First-principles data

Formula  Space group  System  Functional  Remark  Result
GaTlO2  Ima2  neutral point defect V_Tl, 32-site supercell, all Δμ = 0 relative to the elemental phases  PBEsol  -  formation energy 1.5 eV
Np2Na6O7N  P1  distant dopant pair  r2SCAN  -  calculated gap between filled and empty levels 0.074 eV
Pt3TeS5  Cm  two-dimensional crystal, 2 layers thick  r2SCAN+rVV10  -  calculated band gap 0.6 eV
Ga3InN2As2  R3m  point defect P_N (next to 3 Ga and 1 In), substitution level 1/8  PET-MAD-S 1.6 (machine-learned potential)  -  substitution energy -1.1 eV
AlInSe2(11-20) slab  R3m  film thickness 5.6 Å  HSE06  -  ionization potential 5.3 eV
AlGe9Si2  P-1  distant dopant pair  HSE06  doubtful: it includes the strain energy of another functional's geometry  interaction energy of the pair (negative for attraction) 0.084 eV
SrPd4Bi2  P42/mnm  (001) surface, 10.9 Å film  r2SCAN+SOC  -  calculated band gap 0.0 eV
NbZr5C6(010) slab  C2/m  film thickness 14.7 Å  r2SCAN  -  surface energy 3.3 J/m2
HfLi2Na2O4  C2/m  neutral point defect V_O (4-fold site), 27-site supercell, all Δμ = 0 relative to the elemental phases  vdW-DF-cx  doubtful: it includes the strain energy of another functional's geometry  formation energy 6.6 eV
PtBaTe(11-20) slab  P63/mmc  film thickness 4.6 Å  r2SCAN  -  electron affinity 2.6 eV
BaS3  Aea2  (100) surface, 6.8 Å film  LDA  doubtful: it includes the strain energy of another functional's geometry  surface energy 0.3 J/m2
V5TaC6  C2/m  neutral point defect v_V (site 3 of 3), periodic cell with 36 atoms  HSE06  -  density of states within about 0.4 eV of the Fermi level 0.335 states/eV per atom